Computed values

1. Pca2₁ HfO2 with 3.12% Nb on cation sites and 1.56% N on anion sites, at zero stress, one Hf31NbO63N SQS realization, spatially uniform switching, roles of polar and spacer layers exchanged: GGA-PBEsol (remark: not checked against measurements; another path to the same state is lower) ferroelectric switching barrier 86.4 meV per formula unit
2. a parallel bilayer of MoSe2 in AbA AbA stacking, at -4% biaxial strain, sites lettered from the bottom, anions in capitals: HSE06-D3(BJ) on r2SCAN+rVV10 geometries (remark: not checked against measurements; sensitive to the layer spacing, which this method didn't relax) ΔE relative to AbA BcB stacking 123.29 meV per unit cell
3. PO(OMe)3 adsorbed on bare Cu(111), 1.14 intact molecules per nm²: r2SCAN+rVV10 adsorbate net charge from Bader analysis -0.03 e, change in work function on adsorption (ΔΦ) -1.45 eV
4. polar orthorhombic ZrO2 (space group 29) with cation-site Sc at 6.25% and compensating O vacancies on 1.56% of the O sublattice, (001)-oriented film at -1% epitaxial strain, biaxial, one Zr30Sc2O63 special quasirandom structure, uniform switching in which polar layers become spacers and vice versa: r²SCAN (remark: not checked against measurements) ferroelectric switching barrier 37.1 meV per formula unit, end-point energy difference of the switching path (final minus initial) at fixed dopant arrangement 14.8 meV per formula unit, half the switched polarization along c 50.6 μC cm⁻²
5. amorphous InGaZnO4 (a-InGaZnO4), O atom (bonded to 1 In, 1 Ga and 2 Zn; to 1 In, 1 Ga and 1 Zn without the defect; 3.89 Å from the defect) at interstitial H (charge +1; as a hydroxyl; nearest metals Zn at 2.3 Å, In at 2.5 Å, In at 2.6 Å, Ga at 2.8 Å and Zn at 3.0 Å): r²SCAN (remark: not checked against measurements; a learned potential made the glass; without the cell's charged background, about 0.2 eV higher per unit of positive charge; with the core hole its sign may differ) ΔE_B(O 1s, initial state) with respect to the pristine-film O average 0.38 eV, initial-state contribution to the O 1s binding energy shift, referenced to the same atom with no defect present 0.62 eV
6. Ni(PF3)4 adsorbed on the Al/Ni-terminated NiAl(110) surface: optB88-vdW//rev-vdW-DF2 (remark: the same calculation in rev-vdW-DF2 missed its lab check on binding energies) harmonic Gibbs free energy of adsorption at 10 Pa and 200 °C 0.74 eV, harmonic Gibbs free energy of adsorption at 10 Pa and 300 °C 1.02 eV, harmonic Gibbs free energy of adsorption at 10 Pa and 400 °C 1.29 eV
7. bare W(110), reaction HfCl4 → HfCl3* + Cl* at a full inhibitor layer of 1,2,4-triazole (bound by triazole → C2H3N3*; 2.7 per nm²), 1.48 nm² cell: rev-vdW-DF2//r2SCAN+rVV10 (remark: not checked against measurements) transition-state level, with the zero of energy at the separated reactants -1.48 eV, surface reaction barrier starting from the adsorbed state 0.04 eV, increase in TS energy caused by the inhibitor, relative to the uninhibited surface, each at its best site 1.14 eV, ΔE_rxn (separated reactants → adsorbed products) -1.92 eV
8. Ne + Tc system (two neutral atoms in free space), minimum-energy electronic state among those found: scalar-relativistic r2SCAN gap from the lowest to the next electron configuration found with the atoms 0.2 Å apart 0.38 eV, gap from the lowest to the next electron configuration found with the atoms 0.3 Å apart 0.86 eV, gap from the lowest to the next electron configuration found with the atoms 0.35 Å apart 0.92 eV, gap from the lowest to the next electron configuration found with the atoms 0.6 Å apart 0.20 eV, gap from the lowest to the next electron configuration found with the atoms 0.7 Å apart 0.50 eV, gap from the lowest to the next electron configuration found with the atoms 0.8 Å apart 0.71 eV
9. a-GaZnO (Ga:Zn = 5:1), Ga atom (bonded to 4 O; 3.62 Å from the defect) at interstitial H (charge -1; as a hydroxyl; nearest metals Zn at 2.4 Å, Ga at 2.4 Å, Ga at 2.9 Å, Ga at 3.1 Å and Ga at 3.6 Å): HSE06 on r2SCAN geometries (remark: such values missed their lab check; a learned potential made the glass; metals trap two of the electrons, and in HSE06 such forms are almost never as stable as charge +1; includes a lasting rearrangement of the glass) ⁷¹Ga quadrupolar coupling constant C_Q -14.2 MHz
10. C2H4 adsorbed on Si-terminated MnP-type RhSi(011) (axes b < a < c): rev-vdW-DF2 shortest C–Si bond length between adsorbate and surface 1.95 Å, intramolecular C–H bond length of the adsorbed species 1.10 Å, adsorbate C–C bond length 1.57 Å
11. second TS along the Si-N cleavage path for the reaction of NH3 with the silicon nitride model cluster Si(NHSiH3)2F-NHSiH3 (solvent: water), 3 further explicit waters, etchant at 1 mol/L, associative path; at this point: H transfer: B3LYP-D4/C-PCM Si(central)–N(leaving) bond length 1.884 Å, absolute value of the imaginary frequency 947 cm^-1
12. AlAs, point defect Fe_i, neutral defect with 2 unpaired electrons, concentration 1 × 10²⁰ cm⁻³: PBEsol (partly with r2SCAN force constants) + T-matrix and Boltzmann transport (remark: the same calculation in r2SCAN missed its lab check; leaves out scattering by the defect's spin or reorientation) lattice thermal conductivity at 300 K with defect scattering from force-constant changes only (defect mass neglected) 49.6 W m-1 K-1
13. InF3(01-12), reaction InH2* + F* + H2(g) → InH3* + HF(g) at a top In atom (originally bonded to 6 F), 1.17 nm² cell: HSE06-D3(BJ)//r2SCAN+rVV10 (remark: not checked against measurements; a state may be metastable) reaction energy of ligand uptake 0.90 eV
14. rutile SnO2, Al_Sn–Sb_Sn center, charge 0, atom: O with 1 Sb at 1.99 Å, 1 Al at 2.02 Å and 1 Sn at 2.09 Å, 2.0 Å from the defect: r²SCAN ground-state Bader charge of O -1.34 e, defect-induced change in the Bader charge on oxygen -0.05 e
15. α-quartz SiO2(0001) with a geminal silanol density of 9.7 nm⁻², etch step (*O)2Si(OH)2 + HCOOH(g) → (*O)Si(OCHO)(OH)2 + *OH (HCOOH breaking the Si-O back bond), 1.44 nm² slab model: r2SCAN+rVV10 (remark: this method missed its lab check on barriers) E_act (adsorbed reactants → TS) 2.11 eV, transition-state energy minus the sum of the isolated reactant energies 1.50 eV, reverse barrier 0.48 eV
16. substitutional Ni on the Pd site in a freestanding pentagonal PdSe2 monolayer: r2SCAN+rVV10 (remark: a lower bound, as the guest's own compounds aren't counted; not checked against measurements) neutral dopant formation energy in Se-rich conditions with fcc Ni as the dopant reference -0.23 eV, neutral dopant formation energy in Pd-rich conditions with fcc Ni as the dopant reference 0.28 eV
17. CHCHO(ads) → C2H2(ads) + O(ads) on the Rh(111) surface: r2SCAN+rVV10//rev-vdW-DF2 (remark: not checked against measurements; the slab's lower magnetic state isn't used) ΔE of reaction with adsorbates at infinite separation -0.38 eV
18. hydroxylated monoclinic ZrO2(-111), with 4.5 bridging OH per nm², etch step *Zr + *OH + HF(g) + NH3(g) → *Zr-F + H2O(g) + NH3(g) (HF turning OH into H2O, with NH3 as the proton's relay), 1.33 nm² cell: ωB97M-V//r2SCAN+rVV10 (remark: not checked against measurements; no saddle was found; the barrier from the intact adsorbed state is unknown) overall energy barrier, desorption included (largest energy rise from any state to any later state) 1.77 eV
19. a-InGaO (In:Ga = 3:1), In atom (bonded to 5 O; 3.79 Å from the defect) at interstitial H (charge +1; as a hydroxyl; nearest metals Ga at 2.4 Å, In at 2.5 Å, Ga at 2.5 Å, In at 2.6 Å and In at 3.3 Å): HSE06 on r2SCAN geometries (remark: such values missed their lab check, which had only other elements; a learned potential made the glass) indium-115 quadrupolar coupling C_Q -161 MHz
20. gaseous Rh(CO)4⁻, singlet, anion of: tetracarbonylrhodium: ωB97X-D3(BJ) zero point energy (ZPE) 0.841 eV
21. clean Ru(0001), reaction HfCp(NMe2)3 → C11H22HfN3* + H* (by C-H scission; HfCp(NMe2)3 = (cyclopentadienyl)tris(dimethylamido)hafnium) at a full inhibitor layer of benzotriazole (bound by benzotriazole → C6H5N3*; 1.9 per nm²), less one molecule per cell,, slab cell with a surface area of 1.57 nm²: rev-vdW-DF2//r2SCAN+rVV10 (remark: not checked against measurements; a spectator ligand has slipped on or left its metal) transition-state level, with the zero of energy at the separated reactants -0.74 eV, surface reaction barrier starting from the adsorbed state 0.43 eV, increase in TS energy caused by the inhibitor, relative to the uninhibited surface, each at its best site 1.59 eV
22. Si0.5Ge0.5(100)-(2×1) with one H per dimer atom, after substituting F for 3.3 H per nm², reaction H(surface) + HF(g) → F(surface) + H2(g), A = 1.23 nm² per surface cell: RPBE//r2SCAN+rVV10 (remark: r2SCAN+rVV10 missed its lab check on metals; one random arrangement of the alloy) ΔE_r averaged over coverage from 0 to this value -0.86 eV, mean ΔE_rxn from 1.6 nm⁻² up to this coverage -0.86 eV
23. La-substituted rutile TiO2 (8-f.u. supercell, 2 La_Ti, 1 oxygen vacancy), film orientation: (110), biaxial strain: +2%, space group: P1, configuration: lowest in energy found: r2SCAN+rVV10 (remark: not checked against measurements; the rutile cell is partly reconstructed; for one orientation of the dopants) strain energy referenced to the fully relaxed, stress-free cell 20.0 meV per formula unit, mean biaxial stress (negative if compressive) 4.2 GPa
24. InP (space group F-43m, no. 216), Si_In at the In core of the 30° Shockley partial dislocation, Burgers vector 1/6⟨112⟩, line along ⟨110⟩, glide plane (111), core structure: glide set, with its core atoms paired along the line, one defect per 16.7 Å of line: r²SCAN (remark: this method missed its lab check in Si; includes the potential of a charged line, which depends on the cell) binding energy to the dislocation in charge state +1 (positive = attractive) 0.71 eV
25. gas-phase dissociation MoH2Cl4⁻ (rearranged) → MoH2Cl3 + Cl⁻: ωB97M-V//ωB97X-D3(BJ) (remark: not checked against measurements; unsure, as CCSD(T) disagrees) energy of dissociation at 0 K 2.50 eV
26. one F atom replacing one O atom in amorphous Ga-Zn oxide (Ga:Zn atomic ratio 1:1), for E_F at the conduction band minimum and ½F2 and ½O2 reservoirs, at the oxygen site formerly bound to gallium at 1.84 and 1.86 Å and zinc at 1.94 Å: HSE (remark: a learned potential made the glass; not checked against measurements; one site in one model) E^f (q = +1) 0.05 eV, E^f (q = -1) 0.78 eV
27. CH3CH2CH3 adsorbed on the Co/Si-terminated CoSi(100) surface: rev-vdW-DF2 (remark: this method missed its lab check) E_ads (negative if bound) -0.48 eV, reaction energy of formation from gaseous CH4 and gaseous H2 0.85 eV
28. surface reaction CH2OH* → HCHO* + H* on the Ni-terminated δ-Ni2Si(100) surface (axes b < a < c): RPBE//rev-vdW-DF2 (remark: not checked against measurements) ΔE of reaction with adsorbates at infinite separation -0.05 eV
29. interstitial H near the interface of h-BN on monolayer MoS2, 3.6 Å into the h-BN from interface 2, bonded to 1 N at charge +1, bonded to 2 B at charge -1, Fermi level at the VBM of monolayer MoS2, against H2 molecules: HSE06+D3(BJ) (remark: one site in one model; not converged with the cell's size; not checked against measurements) defect formation energy E_f for q = 0 2.62 eV, defect formation energy E_f for q = -1 4.46 eV
30. CH2N adsorbed on the Al/Co-terminated CoAl(110) surface: rev-vdW-DF2 (remark: this method missed its lab check) ΔE_f (vs. CH4(g), NH3(g), H2(g)) 0.53 eV
31. a-InGaO (In:Ga = 1:2), Ga atom (bonded to 5 O; to 4 O without the defect; 2.64 Å from the defect) at interstitial H (charge -1; as a hydroxyl; nearest metals Ga at 2.5 Å, In at 2.6 Å, Ga at 2.6 Å, In at 2.8 Å and Ga at 2.9 Å): r²SCAN (remark: not checked against measurements; a learned potential made the glass; metals trap two of the electrons, and in HSE06 such forms are almost never as stable as charge +1; includes a lasting rearrangement of the glass; without the cell's charged background, about 0.2 eV higher per unit of positive charge; with the core hole its sign may differ) ΔE_B(Ga 1s, initial state) with respect to the pristine-film Ga average -0.11 eV, initial-state contribution to the Ga 1s binding energy shift, referenced to the same atom with no defect present -0.18 eV
32. gaseous silicon dichloride (SiCl2), Si atom (bonded to 2 Cl), in the isolated-molecule limit: HSE06 ΔSCF on r2SCAN+rVV10 geometries Si 2p3/2 CEBE (vs. vacuum, calibrated to one measured line) 109.43 eV, Si 2p3/2 chemical shift referenced to the silicon atom bonded to 4 H in the free SiH4 molecule 2.33 eV